Calculations on the O-site N dopant in low-density a-InGaZnO<sub>4</sub> (4.75 g/cc) (at the position of a host O atom formerly bound to In (2.11 Å), In (2.14 Å) and In (2.26 Å)) with HSE06 (remark: a learned potential made the glass; not checked against measurements, and a related check on crystals missed; the RPA puts such levels lower in energy; one site in one model) yield a transition level (1+/1-) below E<sub>c</sub> of 0.85 eV.

With HISS, we obtain for an interstitial O<sub>2</sub> molecule in amorphous In-Ga-Zn oxide (In:Ga:Zn = 1:1:2) (void-adjacent site whose q = 0 configuration is triplet O<sub>2</sub> with neither O metal-bound) (remark: a learned potential made the glass; not checked against measurements, and a related check on crystals missed; one site in one model) a transition level (0/2-) below E<sub>c</sub> of 0.72 eV, an acceptor level (0/1-) below E<sub>c</sub> of 0.80 eV and a double acceptor level (1-/2-) below E<sub>c</sub> of 0.64 eV.

Calculations on nitrogen incorporated in place of oxygen in an amorphous In-Zn-O network (In-to-Zn ratio of 1 to 1) (oxygen position formerly bound to one zinc (1.97 Å) and three indium atoms (2.17, 2.17, 2.22 Å)) with r2SCAN (remark: a learned potential made the glass; not checked against measurements, and a related check on crystals missed; a single hole may be bound too weakly; one site in one model) yield an acceptor level (0/1-) below E<sub>c</sub> of 0.31 eV and an acceptor level (0/1-) above E<sub>v</sub> of 0.52 eV.

Calculations on Cl_O in a-Ga<sub>2</sub>O<sub>3</sub> (at the position of a host O atom formerly bound to Ga (1.79 Å), Ga (1.86 Å) and Ga (1.98 Å)) with DD-PBE0 (remark: a learned potential made the glass; not checked against measurements; one site in one model; the ion has left its site, so it's more like an interstitial near a neutral vacancy; includes a lasting rearrangement of the glass) yield a transition level (1+/1-) below E<sub>c</sub> of 0.86 eV.

Calculations on interstitial O in amorphous Ga-Zn-O with an Ga/Zn atomic ratio of 1/1 (site relaxing to an O–O peroxide dimer in the 0 charge state, with neighbors Ga at 1.91 Å and Zn at 2.00 Å on one end, Ga at 1.89 Å and Zn at 2.32 Å on the other) with HISS (remark: a learned potential made the glass; not checked against measurements, and a related check on crystals missed; one site in one model) yield a transition level (0/2-) below E<sub>c</sub> of 1.87 eV and a transition level (0/2-) above E<sub>v</sub> of 1.99 eV.

With HSE06, we obtain for an O vacancy in amorphous Ga-Zn oxide (Ga:Zn = 1:5) (150-atom sample no. 3) (remark: a learned potential made the glass; not checked against measurements; the RPA puts such levels lower in energy) an E<sub>C</sub> − ε(+2/0) with each charge state at its lowest-energy site of 0.25 eV.

Calculations on chlorine incorporated in place of oxygen in an amorphous oxide of In, Ga and Zn in the atomic ratio 2:2:1 (O site originally coordinated by Ga (1.93 Å), two In (2.09 and 2.15 Å) and Zn (2.15 Å)) with HSE06 (remark: a learned potential made the glass; not checked against measurements; one site in one model; includes a lasting rearrangement of the glass) yield a transition level (1+/1-) below E<sub>c</sub> of -0.41 eV.

With HSE06 (relaxed in HSE06), we obtain for interstitial O in amorphous In-Ga-O with an In/Ga atomic ratio of 3/1 (site relaxing to an O–O peroxide dimer in the 0 charge state, with neighbors Ga at 1.96 Å and In at 2.20 Å on one end, Ga at 1.88 Å and In at 2.56 Å on the other) (remark: a learned potential made the glass; not checked against measurements, and a related check on crystals missed; one site in one model) an acceptor level (0/1-) below E<sub>c</sub> of 0.30 eV, a double acceptor level (1-/2-) below E<sub>c</sub> of 1.11 eV, a transition level (0/2-) above E<sub>v</sub> of 1.63 eV, an acceptor level (0/1-) above E<sub>v</sub> of 2.04 eV and a double acceptor level (1-/2-) above E<sub>v</sub> of 1.23 eV.

With r2SCAN, we obtain for molecular O<sub>2</sub> at an interstitial site in a-In-Zn-O (In:Zn atomic ratio 2:1) (at a site beside a void where it rests at charge 0 as a triplet O2 molecule, with O bonded to no metal, and O bonded to Zn at 2.27 Å, Zn at 2.45 Å) (remark: a learned potential made the glass; not checked against measurements, and a related check on crystals missed; one site in one model; in a larger cell the conduction band may take its electrons) an acceptor level (0/1-) below E<sub>c</sub> of 0.04 eV and a double acceptor level (1-/2-) below E<sub>c</sub> of 0.07 eV.

Calculations on chlorine incorporated in place of oxygen in an amorphous Ga-Zn-O network (Ga-to-Zn ratio of 1 to 2) (oxygen position formerly bound to one gallium (1.92 Å) and three zinc atoms (1.96, 1.99, 2.09 Å)) with DD-PBE0 (remark: a learned potential made the glass; not checked against measurements; one site in one model; includes a lasting rearrangement of the glass) yield a transition level (1+/1-) below E<sub>c</sub> of -0.08 eV.

Calculations on interstitial O in amorphous In-Ga-Zn oxide (In:Ga:Zn = 4:2:3) (mean over sites) with DD-PBE0 (remark: a learned potential made the glass; not checked against measurements, and a related check on crystals missed) yield a transition level (0/2-) below E<sub>c</sub> of 1.12 eV and a transition level (0/2-) above E<sub>v</sub> of 1.96 eV.

Calculations on nitrogen incorporated in place of oxygen in an amorphous oxide of In, Ga and Zn in the atomic ratio 1:3:2 (at the position of a host O atom formerly bound to Ga (1.87 Å), Ga (1.87 Å) and Ga (1.88 Å)) with HSE06 (remark: a learned potential made the glass; not checked against measurements, and a related check on crystals missed; the RPA puts such levels lower in energy; one site in one model) yield a transition level (1+/1-) below E<sub>c</sub> of 1.43 eV.

With DD-PBE0, we obtain for an O vacancy in amorphous In2O3 (mean over sites) (remark: a learned potential made the glass; not checked against measurements; leaves out sites that trap nothing, so probably too deep for the whole film; some of its traps are shallow in r2SCAN, and may ionise in a larger cell) a transition level (2+/0) below E<sub>c</sub> of -0.28 eV, a depth of the ε(+2/0) transition level below the CBM, after any downhill hop at each charge of -0.51 eV and an E<sub>c</sub> − E<sub>t</sub>(+2/0), both charges kept at one site of -0.18 eV.

Calculations on interstitial O in amorphous In-Ga-O with an In/Ga atomic ratio of 2/1 (site relaxing to an O–O peroxide dimer in the 0 charge state, with neighbors Ga at 1.88 Å and In at 2.39 Å on one end, Ga at 1.90 Å and In at 2.23 Å on the other) with HSE06 (remark: a learned potential made the glass; not checked against measurements, and a related check on crystals missed; the RPA puts such levels lower in energy; one site in one model) yield a transition level (0/2-) below E<sub>c</sub> of 0.75 eV.

Calculations on selenium adatom on free-standing monolayer hexagonal BN with rev-vdW-DF2 (remark: the conduction band edge is a weakly bound state; such values missed their lab check) yield an acceptor level (0/1-) below E<sub>c</sub> of 1.37 eV.

Calculations on H_i defect in amorphous In-Ga-Zn oxide, cation ratio In:Ga:Zn = 2:1:3 (number of atoms: 162, sample index: 7) with DD-PBE0 (remark: a learned potential made the glass; not checked against measurements) yield a charge transition level ε(+1/-1) below the CBM using the lowest-energy site of each charge state (-1 state restricted to the hydride) of -0.56 eV and an E<sub>C</sub> − ε(+1/-1) with each charge state at its lowest-energy site of 0.15 eV.